Calculated properties

Compound; Space group; System; Theory; d_min(Ti-Cu) [Å]; off-centre shift of titanium relative to its lattice site [Å]
cubic Cu; Fm-3m; substitutional Al-Ti pair (both on Cu sites), 3.55 Å pair in a 108-site cell, parent sites 3.57 Å apart, 4 host atoms common to both first shells; r2SCAN meta-GGA; 2.57; 0.01